Computed values

| Crystal | System | Theory | Remark | Result |
|---|---|---|---|---|
| gaseous InHCl⁻ | anion of: chlorohydridoindium | ωB97M-V//ωB97X-D3(BJ) | - | spin multiplicity of the ground state 1 |
| gaseous PtO3 | name: platinum trioxide | ωB97M-V//ωB97X-D3(BJ) | - | spin multiplicity of the ground state 3 |
| gaseous ZrMeF | name: fluoro(methyl)zirconium | ωB97M-V//ωB97X-D3(BJ) | a ground state's spin is unsure | spin multiplicity of the ground state 3 |
| gaseous OsCp2 | - | ωB97M-V//PBE0-D3(BJ) | - | ground-state spin multiplicity 1 |